When TlBa2SmO5 (Pnma) is calculated with HSE06 (remark: 4f levels left out), the calculated band gap is 2.1 eV.
When Mn4AlSb4 (I4/m, #87) is calculated with r2SCAN, the density is 6.24 g/cm³, the energy above competing phases is 112 meV/atom, the cohesive energy is 3.10 eV/atom and the states at Fermi level is 0.27 per eV per atom.
We ran r²SCANh on Mg23CdN16 (P1) and found that its volume is 12 Å³/atom.
When Pb2ThHfS6 (P21/c) is calculated with r²SCANh, the formation energy is -1.5 eV/atom.